Computed values

[PW91] zinc-blende CdS, +4.5% shear, axes [001] and [110]: total energy per atom referenced to zero strain = 4.266 meV atom⁻¹, shear stress τ = 1.171 GPa